formula	space group	case	functional	remark	result
amorphous In-Ga-Zn-O (In:Ga:Zn = 3:1:2)	-	Zn atom (bonded to 4 O; 3.62 Å from the defect) at interstitial H (charge -1; as H on metal; nearest metals Ga at 1.7 Å, In at 1.9 Å, In at 2.3 Å, Zn at 3.2 Å and Ga at 3.5 Å)	r2SCAN	such values missed their lab check; a learned potential made the glass; usually not the lowest form at this charge	⁶⁷Zn quadrupole coupling constant (C_Q) -14.9 MHz; EFG tensor asymmetry 0.86
InGaZnO4	P2/m, #10	Si_Ga-v_Ga, with its cations ordered, net spin 1 μB at charge -1 and 0 μB at charge -2, in a metastable form at charge -1	DD-r²SCAN	one charge is never the lowest (negative U); such barriers missed their lab check, and real ones can be far lower	classical barrier to electron trapping by the defect in charge state -1, from configuration-coordinate curves 0.10 eV; Eb (Marcus), electron capture, q = -1 0.17 eV; ΔEb for h⁺ capture (Marcus), initial charge state -2 0.15 eV
diamond (C)	-	Cl_C center, net spin 3 μB at charge 0 and 2 μB at charge -1	HSE06	the spin is unsure; such energies were too low in their lab check	vertical emission energy for radiative electron capture at charge state 0 0.86 eV; Franck-Condon photoionization energy for electron release from charge -1 1.77 eV; vertical emission energy for radiative hole capture at charge state -1 3.53 eV; vertical optical ionization energy, hole to the valence band, initial charge state 0 4.43 eV
bare NiSi(010), in the setting Pnma, whose b is the shortest axis	-	surface Ni atom (bonded to H and 4 Si, and to C and B of the adsorbate; 0.2 Å above the adsorbate-free surface's top heavy atom) beside intact adsorbed BMe3, coverage 0.89 per nm²	r²SCAN ΔSCF on r²SCAN+rVV10 geometries	its lab check passed, but had no case like this; the thin slab distorts; the surface is metastable, as it has a lower form; its calibration, in a metal, may not carry over	Ni 2p3/2 binding energy (referenced to the Fermi level, calibrated to one measured line) 853.15 eV
amorphous Ga2O3	-	O atom (bonded to 3 Ga; 3.32 Å from the defect) at an O vacancy holding two H (charge 0; as two H on metals; the missing O was bonded to 3 Ga; nearest metals Ga at 1.8 Å, Ga at 1.9 Å, Ga at 2.0 Å, Ga at 2.8 Å and Ga at 3.2 Å)	HSE06 on r²SCAN geometries	such values missed their lab check; a learned potential made the glass	nuclear quadrupole coupling constant C_Q of ¹⁷O 5.61 MHz
monoclinic ZrO2	-	Hf_Zr-N_O, charge 0, spin 1/2, on the O site with 3 Zr at a mean 2.09 Å, about C1 symmetry, nucleus: O with 3 Zr at 2.04 to 2.17 Å, 2.79 Å from the atom with the most spin	r²SCAN on HSE06 geometries	this charge is never the stable one	spin density integrated over the atom's Voronoi cell 0.038 electrons
a single Ni adatom at a close-packed step of Au(100)	-	-	transition-state theory on PBEsol with r²SCAN+rVV10's prefactor	the same calculation in r2SCAN+rVV10 missed its lab check on barriers; the prefactor is assumed, and may be tenfold off	exchange rate per path for step descent at 25 °C 8.8e+06 s⁻¹; exchange rate per path for step descent at 100 °C 1.2e+08 s⁻¹; exchange rate per path for step descent at 250 °C 2.5e+09 s⁻¹; exchange rate per path for step descent at 400 °C 1.3e+10 s⁻¹
non-crystalline In-Ga oxide of metal composition In:Ga = 1:5	-	In atom (with a share of the trapped electrons; neighbours O at 2.19, 2.22, 2.32 and 2.33 Å; nearest metal Ga at 2.78 Å; 2.63 Å from the defect) at interstitial H (charge -1; as a hydroxyl; nearest metals Ga at 2.4 Å, In at 2.6 Å, Ga at 2.7 Å, Ga at 2.9 Å and Ga at 2.9 Å)	LAK on r²SCAN geometries	such values missed their lab check, which had only other elements; a learned potential made the glass; metals trap two of the electrons, and in HSE06 such forms are almost never as stable as charge +1	¹¹⁵In C_Q -359 MHz; EFG tensor asymmetry 0.66
AlN(10-10) (clean surface)	-	surface N atom (bonded to 3 Al, and to Hf of the adsorbate; 0.2 Å above the adsorbate-free surface's top heavy atom; one of 2 alike) beside reacted HfCp(NMe2)3 (split into C9H17HfN2 (on Al and N) and C2H6N (on Al)), coverage 0.59 per nm²	r²SCAN ΔSCF on r²SCAN+rVV10 geometries	its lab check passed, but had no case like this; other products may be lower	N 1s binding energy (referenced to the vacuum level of the adsorbate-free surface, calibrated to one measured line) 401.08 eV; N 1s binding energy shift relative to the substrate peak -0.03 eV; initial-state contribution to the N 1s core-level shift relative to the substrate peak 0.19 eV; N 1s final-state shift vs. the substrate line -0.22 eV
antipolar orthorhombic (Pbca) Hf0.5Zr0.5O2 with Tm on 12.5% of the cation sites and compensating vacancies on 3.12% of the O sites	-	stress-free, one quasi-random Hf14Zr14Tm4O62 cell	r²SCAN+rVV10	not checked against measurements; 4f levels left out	calculated electronic band gap (counting any defect levels) 4.21 eV
CH3OH* dissociation into CH3* and OH* on Mo(110) with 12.5 preadsorbed CO per nm²	-	1.12 nm² cell	harmonic transition-state theory on rev-vdW-DF2	this method missed its lab check on clean surfaces' barriers	log10 of the forward rate constant in s⁻¹ at 200 °C 0.6; log10 of the forward rate constant in s⁻¹ at 300 °C 2.8; log10 of the forward rate constant in s⁻¹ at 400 °C 4.3; log10 of the reverse rate constant in s⁻¹ at 300 °C, per site at unit coverages -4.0; log10 of the reactive sticking coefficient at 300 °C, neglecting site blocking by the layer -10.8
reaction Ni(Me-amd)2(g) + 8 N2O(g) → Ni(s) + 4 CO2(g) + 4 HCN(g) + 7 H2(g) + 8 N2(g)	-	Me-amd: N,N'-dimethylacetamidinate	ωB97M(2) with measured sublimation enthalpies	the same calculation in ωB97M-V missed its lab check	enthalpy change of the reaction at 298 K -18.28 eV
an O vacancy with added H near the interface of amorphous HfO2 on amorphous SiO2	-	5.5 Å into the amorphous SiO2 from interface 1	HSE06	one site in one model; the passivant doesn't stay bonded at the defect	net magnetic moment (spin only) in charge state +2 1 μ_B; closest-neighbor bond length of the H atom, to O, charge state +2 1.000 Å; IAO partial charge on H (charge state +2) 0.42 e; largest local magnetic moment by Hirshfeld analysis, on Si, charge state +2 0.62 μ_B
bixbyite In2O3	Ia-3, #206	Ga_In-F_i, charge 0, spin 1/2, on the In site with 6 O at a mean 2.18 Å, about C1 symmetry, nucleus: O with 1 Ga at 2.12 Å and 3 In at 2.16 to 2.21 Å, 2.49 Å from the atom with the most spin	PBEsol on HSE06 geometries	-	¹⁷O A_iso -17.1 MHz; axial component of the ¹⁷O hyperfine tensor, (A∥ − A_iso)/2 -26.5 MHz; ¹⁷O CQ -1.56 MHz; spin density integrated over the atom's Voronoi cell 0.166 electrons
4H-SiC	-	B_C-Be_Si, 4H polytype, charge 0, spin 1/2, on the hexagonal site of Si and the quasi-cubic site of C, about Cs symmetry, nucleus: C with 1 Be at 1.82 Å and 3 Si at 1.86 to 1.88 Å, 3.19 Å from the atom with the most spin, mean of 2 alike	HSE06	this charge is never the stable one; probably depends on the cell's size	¹³C Fermi contact term a 10.4 MHz; dipolar part of the ¹³C hyperfine interaction, (A∥ − A_iso)/2 8.53 MHz; spin density integrated over the atom's Voronoi cell 0.080 electrons; s-orbital spin population in the atom's PAW sphere 0.003 electrons; PAW-sphere p spin population of the atom 0.048 electrons
indium-doped HfO2 in the polar Pca2_1 phase, In on 6.25% of cation sites with compensating V_O on 1.56% of O sites	-	clamped to the polar phase's (111) plane at +2% biaxial strain, in its own lowest orientation, one quasi-random Hf30In2O63 cell	PBEsol	not checked against measurements	shortest edge length of the pseudo-cubic unit cell 5.069 Å; intermediate pseudocubic lattice parameter 5.086 Å; length of the longest pseudocubic cell edge 5.284 Å
amorphous In-Ga-Zn-O (In:Ga:Zn = 10:1:1)	-	O atom (bonded to 3 In; to 4 In without the defect; 2.44 Å from the defect) at an O vacancy (charge +2; the missing O was bonded to 3 In; nearest metals In at 1.8 Å, In at 2.4 Å, In at 2.5 Å, In at 3.2 Å and In at 3.3 Å)	r2SCAN	such values missed their lab check; a learned potential made the glass	nuclear quadrupole coupling constant C_Q of ¹⁷O 4.73 MHz; EFG tensor asymmetry 0.16
monoclinic HfO2	P21/c	N on O's site next to Ti on Hf's site, charge -1, on the O site with 4 Hf at 2.14 to 2.25 Å, atom: Hf with 6 O at 2.04 to 2.25 Å and 1 N at 2.16 Å, 2.2 Å from the defect	r²SCAN ΔSCF	such values missed their lab check, which had only other elements; the frozen core may make Hf's shifts 10 to 20% too large	ΔEB(Hf 4f) relative to the perfect crystal -0.59 eV; initial-state contribution to the Hf 4f core-level shift relative to the perfect crystal -0.46 eV; final-state term of the Hf 4f CLS (referenced to the defect-free bulk) -0.13 eV
β-Si3N4(0001) with 6.0 NH2 and 6.0 NH per nm²	-	band of the antisymmetric Mo-C stretch of C bonded to Mo and O (3 modes per cell) at the reacting site after the step Mo(CO)6 → Mo(CO)5* + CO, 1.5 nm² cell	r²SCAN+rVV10	such values missed their lab check in r2SCAN+rVV10; the product may have lower forms; less sure, as it couples to atoms that were held	intensity-weighted harmonic frequency ΣI_iω_i/ΣI_i 392 cm⁻¹; harmonic frequency of the deuterated isotopologue (D replacing H) 393 cm⁻¹
substrate-free 1L 2H-WSe2 with one Re adatom	-	-	rev-vdW-DF2	the same atoms are lower as another defect; not checked against measurements	E_form of the neutral defect relative to bulk hcp Re 5.85 eV
HfZrO4	Pc, #7	N_O center, on the O site with 2 Hf + 2 Zr neighbours at a mean 2.19 Å, net spin 0 μB at charge +7 and 1 μB at charge +6, in a metastable form at charge +6	DD-r²SCAN	it has rearranged away from the named sites; one charge is never the lowest (negative U); an unsure charge correction; a lower structure may be missing	(6+/7+) charge transition level above the VBM 4.11 eV; (6+/7+) charge transition level below the CBM 2.22 eV
amorphous WO3	-	reaction W-O + HCl → W-Cl + H-O of one molecule with one W-O bond, at one 1.7 Å bond picked for a low transition state, with the attacked W bonded to 5 O, and the leaving O to 1 W, at the transition state	r²SCAN+rVV10	a learned potential made the glass; other bonds change too; its cells are open ones, with large voids; the attacked bond doesn't fully break	net atomic charge on the attacked W (Bader) 3.02 e; q_Bader(leaving O) -0.92 e; partial charge (Bader) on the molecule's Cl -0.48 e; Bader charge of the transferred hydrogen 0.50 e
tetragonal rutile SnO2	-	Al_Sn center, net spin 1 μB at charge 0 and 0 μB at charge -1	DD-r²SCAN	the carrier changes its orbital on the way; such barriers missed their lab check, and real ones can be far lower	classical barrier to electron trapping by the defect in charge state 0, from configuration-coordinate curves 0.26 eV; Eb (Marcus), electron capture, q = 0 0.36 eV; ΔEb for h⁺ capture (Marcus), initial charge state -1 0.01 eV
Cu	Fm-3m, #225	zinc atoms randomly occupying copper lattice sites, 25.0 per 100 lattice sites	r²SCAN on PBEsol geometries	-	approx. Cu share of PDOS(EF) 83 %; approx. Zn share of PDOS(EF) 17 %